Calculated properties

formula, case, functional, remark, ¹⁷O quadrupole coupling constant (C_Q) [MHz], quadrupole asymmetry parameter η
"InGaZnO₄ (amorphous, low density, 4.75 g/cm³)", "O atom (bonded to 1 In, 1 Ga and 2 Zn; 3.11 Å from the defect) at interstitial H (charge -1; as H on metal; nearest metals Zn at 1.6 Å, In at 2.1 Å, Zn at 2.1 Å, Ga at 3.0 Å and In at 3.2 Å)", DFT-r2SCAN, such values missed their lab check; a learned potential made the glass; usually not the lowest form at this charge, -2.92, 0.67